DFT results

We ran SevenNet-0 (machine-learned potential) on orthorhombic Cu2ClBr (Pmc2_1) and found that its B0 is 57 GPa.
We ran MACE-MPA-0 (machine-learned potential) on tetragonal MgCu2ZrC2 (P4/mmm) and found that its B0 is 129 GPa.
We ran GGA-PBEsol on orthorhombic In2GaAlSb3As (Pmm2) and found that its B0 is 50 GPa.
We ran PBE+D3(BJ) on monoclinic In6Te2SeS3 (Cm) and found that its B0 is 27 GPa.
We ran GGA-PBE on tetragonal ZnPb (P4/mmm) (remark: doubtful: the k-mesh, or the interpolation on it, may be too coarse) and found that its B0 is 43 GPa.
When orthorhombic IrSbS (Pmn2_1) is calculated with PET-MAD-S 1.6 (machine-learned potential), the B0 is 127 GPa.
We ran GGA-PBEsol on orthorhombic Sc2GaN3 (Immm) and found that its B0 is 213 GPa.
When monoclinic Ta3Nb3PN5 (C2) is calculated with PET-OMat-S (machine-learned potential), the B0 is 285 GPa.